First-principles data

Q: What does GGA-PBEsol give for monoclinic Ag<sub>2</sub>MgSnSe<sub>2</sub>Te<sub>2</sub> [No. 5]?
A: The cell volume per atom is 30 Å³ per atom.

Task: estimate the MACE-MPA-0 (machine-learned potential) result for trigonal Mn<sub>2</sub>Co<sub>3</sub>Zn [No. 164].
Answer: cell volume per atom 12 Å³ per atom

Q: What does rVV10 give for monoclinic Cd<sub>8</sub>Te<sub>3</sub>Se<sub>5</sub> [No. 8]?
A: The first-shell ⟨d⟩ at the Cd site is 2.901 Å.

Q: What does PET-OMat-S (machine-learned potential) give for Pb6CdS7 [I4/mmm]?
A: The bulk modulus B is 42 GPa.